free-standing (011) slab of polar orthorhombic (Pca21) Hf₀.₅Zr₀.₅O₂ with 8 cation layers, c-axis polarization, alternating hafnium and zirconium planes, uptake of 1 OH⁻ per 37 Å² on the positive face and as many H⁺ on the negative face; r2SCAN+rVV10 (remark: not checked against measurements); deviation of the cation interplanar spacing d_7,8 from its bulk value (planes indexed from the surface with positive polarization charge): -9.5 %
free-standing (101) slab of polar orthorhombic (Pca21) ZrO₂ with 8 cation layers, polar axis: c, cell area: 37 Å², HCl uptake: 1 per face per cell, face labels: as-cut polarization; r2SCAN+rVV10 (remark: not checked against measurements; the film left that phase as it relaxed, and what it became depends on the search); deviation of the cation interplanar spacing d_7,8 from its bulk value (planes indexed from the surface with positive polarization charge): -15.3 %
slab model of the tetragonal HfO₂ (100) surface (P42/nmc, free-standing, 8 cation layers), Miller indices refer to a 3.6 × 3.6 × 5.2 Å cell, 3 O per 37 Å² cell on each surface replaced by 2 F each; r2SCAN+rVV10 (remark: not checked against measurements; it may have no barrier to the lower form; only metastable); (d_7,8 − d_bulk)/d_bulk for cation planes numbered from the face with higher E_vac: -4.7 %